Calculations on SO2 (Aea2, no. 41) (under an applied pressure of 6 GPa) with HSE06+D3 yield a CBM effective mass of 1.55 mₑ.

Calculations on ordered Mg0.4Hg0.6Se (I-4m2, no. 119) (with the lattice vectors of Mg2Hg3S5) with r2SCAN yield a calculated lowest direct bandgap of 0.889 eV.